{"compound": "orthorhombic barium germanate", "method": "r2SCAN", "magnitude of the Ge quadrupole coupling constant [MHz]": 56.3, "highest Ge NQR frequency [MHz]": 8.84}
{"compound": "Na2Sr3Br8", "space_group": "C2/m", "method": "HSE06", "calculated lowest direct bandgap [eV]": 5.54, "calculated band gap including spin-orbit coupling [eV]": 5.43, "calculated min. direct gap (incl. SOC) [eV]": 5.43}
{"compound": "Ag2Cr2GeS6", "space_group": "C2/m", "method": "r2SCAN", "K0 [GPa]": 41}
{"compound": "MoTeS", "space_group": "P63mc", "method": "r²SCAN+rVV10", "me* (DOS) [mₑ]": 2.0, "Nc at room temperature [per cm³]": 7.3e+19, "energy separation between the two lowest conduction bands [eV]": 0.39, "effective mass of a hole (m*h) [mₑ]": 0.98, "hole DOS effective mass [mₑ]": 1.0, "hole effective density of states (Nv) at room temperature [per cm³]": 2.6e+19}